First-principles data

r2SCAN+rVV10 gives TiBa2S4 (space group No. 11) a formation enthalpy of -2.14 eV atom⁻¹.
r2SCAN+rVV10 gives ZnK2I2Br2 (space group No. 40) a formation enthalpy of -1.44 eV atom⁻¹.
r2SCAN+rVV10 gives CaTl3Na3Br8 (space group No. 166) a formation enthalpy of -1.54 eV atom⁻¹.
r2SCAN+rVV10 predicts that Cs4PbS3 (space group P21) has a formation enthalpy of -1.18 eV atom⁻¹.
r2SCAN+rVV10 gives Al2Sr2BaSb4 (space group No. 12) a formation enthalpy of -0.83 eV atom⁻¹.
r2SCAN+rVV10 predicts that Ba4Sb2F (space group No. 139) has a formation enthalpy of -1.79 eV atom⁻¹.
r2SCAN+rVV10 predicts that C10H18O10Sr (space group No. 2) has a formation enthalpy of -0.84 eV atom⁻¹.
DFT-r2SCAN predicts that Au3PtSr2Ge4 (space group No. 115) has a formation enthalpy of -0.57 eV atom⁻¹.
DFT-r2SCAN predicts that Co4LaCaB4 (space group No. 123) has a formation enthalpy of -0.39 eV atom⁻¹.
r2SCAN+rVV10 predicts that CaLa5P6 (space group C2/m) has a formation enthalpy of -1.67 eV atom⁻¹.
r2SCAN+rVV10 predicts that NpCuCl6 (space group No. 12) has a formation enthalpy of -1.64 eV atom⁻¹.
r2SCAN+rVV10 gives PbNa2At4 (space group No. 65) a formation enthalpy of -0.96 eV atom⁻¹.
r2SCAN+rVV10 gives C38H30S2 (space group P-1) a formation enthalpy of 0.01 eV atom⁻¹.
DFT-r2SCAN predicts that Ga2ZnAuRh4 (space group No. 123) has a formation enthalpy of -0.43 eV atom⁻¹.
DFT-r2SCAN gives La2WO10Te2 (space group No. 15) a formation enthalpy of -2.44 eV atom⁻¹.
DFT-r2SCAN gives Pt15NiMg4 (space group No. 123) a formation enthalpy of -0.52 eV atom⁻¹.